Computed values

formula & space group & method & remark & result \\
\hline
Cs2AuHCl6 & I4/mmm & r²SCAN+rVV10 & - & effective hole mass parallel to the ab plane 4.5 mₑ; hole effective mass along c 0.71 mₑ \\
Sr4RhZn3 & Pmm2 & r2SCAN meta-GGA & metallic, and in good metals electrons carry most of the heat & electronic thermal conductivity from the Wiedemann–Franz law at 300 K 17 W m-1 K-1; bulk-to-shear modulus ratio 2.15; v_l 3.24 km/s; shear sound velocity 1.74 km/s; mean acoustic wave velocity 1.94 km/s; θ_D 186 K; amorphous limit of the lattice thermal conductivity 0.39 W m-1 K-1 \\
tetragonal Rb4BiPu3O12 & No. 139 & r2SCAN meta-GGA & - & density of states effective mass for electrons 1.1 mₑ; N_c at 300 K 3e+19 per cm³; splitting between the lowest CB and the next like-spin CB 0.00 eV; ΔE from CBM to opposite-spin CBM 0.23 eV; effective mass of holes 4.0 mₑ; density of states effective mass of holes 5.3 mₑ \\
monoclinic LiHgNpO5 & No. 15 & r2SCAN meta-GGA & - & elastic stiffness C44 14.3 GPa; elastic stiffness C55 36.2 GPa; elastic stiffness C66 16.7 GPa; elastic stiffness C15 -19.0 GPa; elastic stiffness C25 -7.3 GPa; elastic stiffness C35 13.6 GPa \\